First-principles data

clean Co(0001) surface, surface Co atom (bonded to H and 9 Co; level with the adsorbate-free surface's top heavy atom; one of 2 alike) beside the adsorbed product of the step GeH4 → GeH3* + H*, surface coverage 1.19 nm⁻² by RPBE ΔSCF on r²SCAN+rVV10 geometries (remark: its lab check passed, but had no case like this; the product may have lower forms; about the mean of a spin-split line) -> Co 2p3/2 binding energy shift relative to the substrate peak -0.11 eV
gallium zinc oxide (amorphous, 2 Ga per 1 Zn), O atom (bonded to 3 Ga; 3.51 Å from the defect) at interstitial H (charge +1; as a hydroxyl; nearest metals Ga at 2.3 Å, Ga at 2.4 Å, Ga at 2.6 Å, Zn at 2.6 Å and Zn at 3.0 Å) by LAK on r²SCAN geometries (remark: such values missed their lab check; a learned potential made the glass) -> ¹⁷O QCC (C_Q) 4.28 MHz
silver interstitial in amorphous HfO2, charge state q = +1, electron chemical potential at midgap, average over the cells' most stable sites by r²SCAN+rVV10 on r²SCAN geometries (remark: not checked against measurements; a learned potential made the glass; the glass settled further in some cells) -> solution energy relative to bulk Ag 1.08 eV, formation energy with μ_Ag set to the energy of an isolated Ag atom -2.09 eV
O vacancy near the interface of amorphous SiO2 on rutile SnO2(101), 1.9 Å into the rutile SnO2 from interface 1, total charge +1, reaction: H in the O vacancy → the vacancy + H on a nearby anion by HSE06 hybrid DFT (remark: one path at one site in one model; not checked against measurements) -> reaction energy (negative = exothermic) -0.28 eV
Mg on B's site beside a vacancy of N in free-standing monolayer h-BN by dielectric-dependent range-separated hybrid r²SCAN -> stable charge state at midgap Fermi level 0.00 e, maximum stable charge state 1 e, minimum stable charge state -1 e
aqueous oxidation of the Ge-Ge bond of GeH-Ge at a corner of a ten-atom cage cut from germanium and capped with H, as on a (111) face (a cluster model of germanium) by H2O2, 3 additional explicit water molecules, 1 M etchant, single-step oxidation by ωB97M-V/SMD//B3LYP-D4 (remark: this method missed its lab check; probably too high, as this functional overestimates saddles with a long O-O bond) -> ΔG‡ relative to separated reactants for 2 Ge-O bonds forming, Ge-Ge bond breaking, O-O bond breaking and 4 H transfers, 25 °C 175.7 kJ mol⁻¹
AlAs (F-43m, cubic), knocked-on aluminum atom, [-1 0.15 0.55] recoil in a 144-atom cell at 0 K, 4-fold As coordination, launched 46° from the vector to a bonded neighbour, initial line of flight passing 1.1 Å from the As atom 4.6 Å ahead by r²SCAN molecular dynamics -> greatest distance of the primary recoil atom from its original site for an initial kinetic energy of 6.91 eV 2.53 Å, greatest distance of the primary recoil atom from its original site for an initial kinetic energy of 8.29 eV 2.79 Å, greatest distance of the primary recoil atom from its original site for an initial kinetic energy of 9.95 eV 2.94 Å, greatest distance of the primary recoil atom from its original site for an initial kinetic energy of 11.9 eV 3.02 Å, greatest distance of the primary recoil atom from its original site for an initial kinetic energy of 14.3 eV 3.10 Å, greatest distance of the primary recoil atom from its original site for an initial kinetic energy of 17.2 eV 3.17 Å
porous organosilicate glass (SiCOH) with two methyl groups to three Si (modelled as Si27C18O45H54), reaction Si-O + H2S → Si-SH + H-O of one molecule with one Si-O bond, at one 1.63 Å bond picked for a low transition state, with the attacked Si bonded to 3 O and 1 C, and the leaving O to 2 Si at an angle of 144° to the bond by PBE0-D3(BJ) on r²SCAN+rVV10 geometries (remark: not checked against measurements; the glass is a bond-switching model) -> energy of the molecular precursor state relative to the gas-phase molecule plus the empty glass -0.27 eV
Si (Fd-3m, cubic), undissociated screw dislocation with interstitial Mn at its core,, Burgers vector 1/2⟨110⟩, line along ⟨110⟩, core structure: glide set, reconstructed with a double period, one defect per 15.4 Å of line by HSE06 on r²SCAN geometries (remark: not checked against measurements) -> ground-state charge of the core-segregated defect with EF at the middle of the band gap 1 e, lowest-formation-energy charge state in the bulk crystal, EF at midgap 1 e, (+1/0) transition level above the bulk valence band maximum for the defect at the dislocation core 0.87 eV, Fermi level above the bulk VBM at which the defect in the bulk changes between charge states +2 and +1 0.40 eV, Fermi level above the bulk VBM at which the defect in the bulk changes between charge states +1 and 0 0.99 eV
amorphous In-Ga-Zn oxide (In:Ga:Zn = 5:1:3), O atom (neighbours Ga at 1.88 Å (which has 4 O), Zn at 1.89 Å (3 O), Zn at 1.93 Å (4 O); 2.51 Å from the defect) at an O vacancy holding one H (charge -1; as H on metal; the missing O was bonded to 2 In and 2 Zn; nearest metals In at 1.7 Å, In at 2.0 Å, Zn at 2.3 Å, Zn at 2.9 Å and Ga at 3.6 Å) by HSE06 on r²SCAN geometries (remark: such values missed their lab check; a learned potential made the glass; it may ionize in a larger cell; metals trap two of the electrons, and in HSE06 such forms are almost never as stable as charge +1) -> ¹⁷O QCC (C_Q) 5.18 MHz, η (EFG) 0.63
galena (PbS) (Fm-3m), Br on S's site, in the growth that favours it most, with chemical potentials relative to the elements of -1.59 eV for Br and -1.34 eV for S by r²SCAN+rVV10 with HSE06 band edges + a hydrogenic model with r²SCAN's band mass (remark: not checked against measurements) -> formation energy at the VBM for charge state 0 0.45 eV
isolated Ti adatom at the B-type step (triangular microfacet) on Cu(111) by transition-state theory on PBEsol with r²SCAN+rVV10's prefactor (remark: the same calculation in r2SCAN+rVV10 missed its lab check on barriers; the prefactor is assumed, and may be tenfold off; only a scale, as the barrier is under 3 kT) -> per-path rate constant for interlayer exchange down the step at 100 °C 1.5e+11 s⁻¹, per-path rate constant for interlayer exchange down the step at 250 °C 3e+11 s⁻¹, per-path rate constant for interlayer exchange down the step at 400 °C 4.5e+11 s⁻¹
clean Si(001)-2×1, strained by +1.5% in its plane, reaction Ga (adatom) + Si (top layer) → Ga (top layer) + Si (adatom) (an adatom's exchange into the top layer), 2.44 nm² cell by RPBE//r²SCAN+rVV10 (remark: not checked against measurements; a bare dimer is flat rather than buckled in some state; its electronic state is in doubt; on this stretched face a flat dimer may be lower) -> kinetic barrier, largest minimum-to-TS energy rise 1.47 eV, ΔE‡_rev, largest rise from a minimum to a saddle 0.92 eV
amorphous In-Zn oxide (In:Zn = 5:1), Zn atom (bonded to 5 O; 3.16 Å from the defect) at an O vacancy holding one H (charge +1; as H on metal; the missing O was bonded to 2 In and 1 Zn; nearest metals Zn at 1.9 Å, In at 2.2 Å, In at 2.5 Å, Zn at 3.2 Å and In at 3.2 Å) by r2SCAN meta-GGA (remark: not checked against measurements; a learned potential made the glass; without the cell's charged background, about 0.2 eV higher per unit of positive charge; with the core hole its sign may differ) -> initial-state Zn 1s core-level shift (CLS) from the mean Zn binding energy in the defect-free film -0.04 eV, initial-state Zn 1s core-level shift (CLS) from the same atom's binding energy in the pristine structure 0.14 eV
one substitutional nickel atom on the molybdenum sublattice 1.7 Å below the hexagonal MoSi2(10-11) surface terminated by silicon by RPBE on rescaled rev-vdW-DF2 geometries (remark: the same calculation in rev-vdW-DF2 missed its lab check on pure metals) -> energy of substituting an atom from ferromagnetic solid nickel for molybdenum, with the removed atom going to solid molybdenum 0.95 eV, segregation energy E_seg with respect to the same type of site at a depth of 4.6 Å (negative if this site is favoured) -0.64 eV
clean β-Si3N4(0001) slab, C atom (bonded to 3 H and C; 2.6 Å above the adsorbate-free surface's top heavy atom) of intact adsorbed AlEt3, surface coverage 0.67 nm⁻² by r²SCAN ΔSCF on r²SCAN+rVV10 geometries (remark: its lab check passed, but had no case like this; the surface is metastable, as it has a lower form; at best metastable, as a reacted form is lower) -> C 1s core ionization energy (relative to the vacuum level of the surface with no adsorbate, calibrated using one experimental peak) 290.93 eV